{"formula": "(2×1) Si(001) with H termination everywhere else", "case": "band of the symmetric Si-H stretch of SiH3 bonded to Si (2 modes per cell) at the reacting site after the step Si2H6(g) → SiH3* + SiH3* (at the two atoms of one dimer (bare Si and bare Si)), 2.4 nm² cell", "xc": "GGA-PBEsol", "remark": "the product may have lower forms", "harmonic wavenumber (intensity-weighted mean) [cm-1]": 2127}
{"formula": "α-cristobalite SiO2(101) with 4.9 single silanols per nm²", "case": "band of the bend of NH bonded to Hf and N (mixed with the twist of NH2 bonded to Hf and N; the higher in wavenumber of 2 such; one mode per cell) at the reacting site after the step O-HfCl3* + N2H4 → O-HfCl2(NHNH2)* + HCl (earlier: HfCl4 binds at O-H and loses Cl as HCl), 1.6 nm² cell", "xc": "GGA-PBEsol", "remark": "such values missed their lab check in r2SCAN+rVV10; the product may have lower forms", "harmonic wavenumber [cm-1]": 1304}
{"formula": "β-Si₃N₄", "case": "Ti–H complex (Ti_Si–Hᵢ), charge -2, Cs symmetry, local vibrational mode: the highest of 7", "xc": "HSE06 at r²SCAN's lattice", "harmonic wavenumber (84-site cell, one k-point) [cm-1]": 1747}